Computed values

Compound & Space group & Functional & Reaction exothermicity with solid magnesium [eV per atom] \\
\hline
Ca2NBr & R-3m & r²SCAN & 0.00 \\